With rev-vdW-DF2, we obtain for the reaction Al(CH3CH(CH2)CH3)3* → Al(CH3CH(CH2)CH3)2* + CH3CH(CH2)CH3* on Al/Sc-terminated Al3Sc(111) precovered with 2.0 (MeCp) per nm² (2.03 nm² surface supercell) (remark: the surface itself rearranges) a Al-C distance in the transition state (breaking bond) of 2.74 Å, a magnitude of the transition state's imaginary frequency (rigid slab) of 60 cm-1, a net Bader charge on the adsorbate in the transition state of -0.93 e and a zero-point correction to the forward barrier of 0.00 eV.

Calculations on Al(CH3)Cl2* dissociating to AlCl2* + CH3* on Al/Cu-terminated η2 CuAl(001) in the b < c < a axis convention with rev-vdW-DF2 yield a Al-C distance in the transition state (breaking bond) of 2.77 Å, a magnitude of the transition state's imaginary frequency (rigid slab) of 58 cm-1, a net Bader charge on the adsorbate in the transition state of -0.54 e and a zero-point correction to the forward barrier of -0.02 eV.

With rev-vdW-DF2, we obtain for the reaction Al(CH3CH(CH2)CH3)(acac)* → Al(acac)* + CH3CH(CH2)CH3* on Al-terminated Ni2Al3(10-11) (acac: acetylacetonate) a Al-C distance in the transition state (breaking bond) of 2.31 Å, a magnitude of the transition state's imaginary frequency (rigid slab) of 98 cm-1, a net Bader charge on the adsorbate in the transition state of -2.32 e and a zero-point correction to the forward barrier of 0.00 eV.

With rev-vdW-DF2, we obtain for Al(CH3)2Cl* ⟶ Al(CH3)Cl* + CH3* on Al/Ni-terminated NiAl(110) with a PF3 areal density of 3.2 per nm² (0.94 nm² surface supercell) a Al-C distance in the transition state (breaking bond) of 2.80 Å, a magnitude of the transition state's imaginary frequency (rigid slab) of 51 cm-1, a net Bader charge on the adsorbate in the transition state of 0.11 e and a zero-point correction to the forward barrier of -0.02 eV.